Formula; Space group; Case; Theory; Remark; Result; measured
cubic terbium dihydride; -; biaxially strained by -1.5% in the (111) plane; PBEsol; not the ground state; "unit cell dimension a 5.138 Å; mass density 7.881 g/cm³; mean nearest-neighbour distance 2.222 Å; shortest Tb–X distance (X in the first shell) 2.222 Å; largest Tb–ligand distance in the first coordination shell 2.235 Å; ε⊥ (normal to the (111) plane) 0.589 %"; "unstrained TbH2 (cubic, Fm-3m): a = 5.246 Å; unstrained TbH2 (fluorite, Fm-3m): density = 7.4 g/cm³"
ScSbSe2Te; No. 160; -; PBE+D3(BJ); without LO-TO splitting; ω_max(Γ) 257 cm-1; -
NiScSi; No. 62; -; PBE; -; magnetization M 0.00 μB/atom; -
ordered WSe1.5Te0.5; -; 2D slab; RPBE; doubtful; CBM depth below vacuum 3.20 eV; -
LaYLu2O6; P4/mmm; at 1.5 GPa; r2SCAN; -; volume per atom 14.7 A^3/atom; -
NiRu4Si10; No. 87; -; PBE; -; volume per atom 14.2 A^3/atom; -
Ru2PbBaO6; No. 121; -; LDA; -; "density of states within about 0.2 eV of the Fermi energy 0.720 states/eV per atom; spin polarization ratio near the Fermi energy -3.28 %; largest on-site spin moment 0.719 μB"; -
Y4P2Te3; No. 215; -; HSE06; -; calculated direct band gap 0.711 eV; -